DFT results

crystal  space group  system  functional  result  expt.
InScO3  R-3, #148  300 K  DFT-r2SCAN  a-axis lattice thermal conductivity 12 W/(m K); lattice thermal conductivity along the b axis 12 W/(m K); lattice thermal conductivity along [001] 11 W/(m K)  -
Nb2CAs MAX phase  -  -  DFT-r2SCAN  max. phonon frequency 600 1/cm; average phonon frequency 285 1/cm; Debye characteristic temperature from the first moment of the phonon spectrum 547 K; largest phonon band gap 225 1/cm; vibrational energy at 0 K 53.0 meV per atom; isochoric specific heat capacity (298 K) 0.306 J g⁻¹ K⁻¹  Debye temperature = 520 K (211 MAX phase, calorimetric)